With r2SCAN+rVV10, we obtain for rhombohedral Li17Mg5Pd7Ge7Te4 in R3m, no. 160 a ρ_calc of 4.96 g/cm^3, an energy relative to competing phases of 34 meV atom⁻¹, a cohesion energy of 3.35 eV per atom and a N(EF) of 0.20 per eV per atom.

With hybrid DFT (HSE06), we obtain for tetragonal AgMg2InTe4 in I-42m, no. 121 a hole Fermi surface complexity factor (HSE06) of 1.9, a smallest principal hole effective mass (HSE06) of 0.67 m0, a largest eigenvalue of the HSE06 hole effective mass tensor of 0.74 m0, a minimum vertical separation between the two highest valence bands near the VBM (HSE06) of 0.00 eV, an assured hole complexity factor calculated with the HSE06 hybrid functional of 1.9 and an assured hole density-of-states effective mass (HSE06) of 1.04 m0.

With DFT (r2SCAN), we obtain for orthorhombic Ti3Mn2NiSb3 in Imm2, no. 44 an incompressibility of 92 GPa.

Calculations on trigonal Al2VS4 in P-3m1, no. 164 (temperature: 300) with r2SCAN+rVV10 yield a 4-phonon to total scattering rate ratio for heat-carrying modes (phonon BTE, r2SCAN, 300 K) of 8.0 % and a phonon mean free path at 50% cumulative lattice thermal conductivity at room temperature (BTE, r2SCAN) of 72.6 nm.

Calculations on monoclinic YSiHBrF3 in P2/m, no. 10 with r2SCAN with independent particles and HSE06's gap, where absorption reaches 1 per μm yield an absorption onset (α = 1 μm⁻¹) of 3.32 eV.

With r2SCAN+rVV10, we obtain for monoclinic AlH2SI3 in P2_1, no. 4 a ρ_calc of 3.53 g/cm^3, an energy relative to competing phases of -36 meV atom⁻¹ and a cohesion energy of 2.80 eV per atom.

With a photodiode's simulation (drift-diffusion, with HSE06's gap and AMSET on r2SCAN's bands), we obtain for hexagonal calcium oxide (CaO) in P6_3/mmc, no. 194 (wavelength: 193, thickness: 2000, diameter: 50, bias: 3, gap: HSE06, bands: semilocal) a photodiode f_3dB of 6.55 GHz, a quantum efficiency η at λ = 193 nm of 100 %, a bandwidth × quantum efficiency of 6.55 GHz and a photocurrent density at saturation of 372.4 A/cm².

Calculations on the (310) surface plane of cubic ordered Hg0.25Zn0.75S in P-43m, no. 215 with r2SCAN+rVV10 yield a surface formation energy of 0.70 J/m^2.